Crystal, Symmetry, Case, Method, Remark, Result
NaTaSe3, Pnma, at 3 GPa, PET-OMat-S (machine-learned potential), -, volume 24.2 Å3/atom
Pb6SiO8, F-43m, -, SevenNet-0 (machine-learned potential), -, isotropic aggregate VP 2.350 km/s; aggregate shear-wave velocity VS 1.308 km/s; Debye temperature from elastic constants 158.2 K
Ni₃SnZn₂, P3̄m1, under +3.6% shear between [112̄0] and [0001], MGGAC, -, DOS near EF (about ±0.2 eV) 0.479 states/eV per atom
Ca₄O₁₀Zr₃, I4/mmm, using the Sr₄Zr₃O₁₀ cell parameters, HSE06, -, theoretical VBM–CBM gap 4.70 eV
CoPdSi2, Pmc21, on the lattice of PtPdSi2, PBEsol, -, DOS near EF (about ±0.2 eV) 0.340 states/eV per atom
Co₄SbSc₅, P4/mmm, moments aligned ferromagnetically, MS-PBEl, -, DOS near EF (about ±0.4 eV) 0.478 states/eV per atom; spin polarisation of the electronic states near the Fermi level 7.98 %; maximum site-projected spin moment 0.942 Bohr magnetons
Al₃N₂Sb, Immm, -, SCAN, -, DOS near EF (about ±0.2 eV) 0.206 states/eV per atom
CoTa₂, I4/mcm, under uniaxial strain of -3% in the [110] direction, mTASK, "doubtful: the average over energy may be far from the value at the Fermi level itself, and can even change the other way", DOS near EF (about ±0.2 eV) 0.758 states/eV per atom
AlRu2MoN4, P3m1, on the lattice of CrRu2MoN4, PBEsol, -, DOS near EF (about ±0.2 eV) 0.588 states/eV per atom
GeHgO₆Te, P312, -, SevenNet-l3i5 (machine-learned potential), -, volume 13.0 Å3/atom
AgAsSc₂Se₂, I4̄m2, -, PET-OMat-S (machine-learned potential), -, ΔEf -0.94 eV atom⁻¹
Ag₃Ca₂Ga, R3̄m, -, r²SCAN, -, elastic modulus C33 92.13 GPa; elastic modulus C44 17.94 GPa; Poisson's ratio from the Hill-averaged bulk and shear moduli 0.324; isotropic aggregate VP 3.905 km/s; aggregate shear-wave velocity VS 1.993 km/s; Debye temperature from elastic constants 239.4 K
C₂Si₉Sn, P3m1, -, LDA, -, theoretical VBM–CBM gap 0.00 eV
MgPb₄SSe₄, I4/m, +1% isotropic strain within the (001) plane, HSE06, -, hole eff. mass (directional harmonic avg.) 0.219 mₑ; strain-induced change in total energy 2.084 meV atom⁻¹; mean in-plane stress σ∥ (positive = tensile) 1.221 GPa
B₄BaNb, P6/mmm, using the CaNbB₄ cell parameters, PBEsol, -, DOS near EF (about ±0.2 eV) 0.343 states/eV per atom; Hill shear modulus 199.9 GPa; aggregate Young's modulus Y (VRH) 482.9 GPa; elastic modulus C11 510.1 GPa; elastic modulus C12 132.5 GPa; elastic modulus C13 156.9 GPa
Ag₂Cl₄Zn, Ama2, -, CAM-B3LYP, -, theoretical VBM–CBM gap 6.26 eV